DFT results

| Crystal | Space group | Theory | Bulk modulus B [GPa] |
|---|---|---|---|
| KGaPH | P3m1, trigonal | PET-MAD-S 1.6 (machine-learned potential) | 41 |
| Sr4Au4AsP3 | Imm2, orthorhombic | DFT-PBEsol | 46 |
| NaInSeTe | R3m, rhombohedral | PET-OMat-S (machine-learned potential) | 20 |
| HRhSe2 | Pmn21, orthorhombic | HSE06+D3(BJ) | 46 |
| Zr2SSeTe2 | P3m1, trigonal | r²SCAN+rVV10 | 30 |
| Sr2AlNbO6 | P4/mmm, tetragonal | DFT-PBEsol | 177 |
| LiCuSc2Te4 | I-42m, tetragonal | HSE12 | 35 |
| Ti2AgNiAl2 | P-6m2, hexagonal | SevenNet-l3i5 (machine-learned potential) | 120 |
| TaSc2Ru3 | P4/mmm, tetragonal | PET-MAD-S 1.6 (machine-learned potential) | 149 |
| AgLi2AsS4 | I-42m | PET-OMAD-S (machine-learned potential) | 40 |
| W10CuAg | Immm, orthorhombic | EAM (force field) | 247 |
| Sr2CaLaIr | P4/mmm, tetragonal | hybrid DFT (HSE06) | 31 |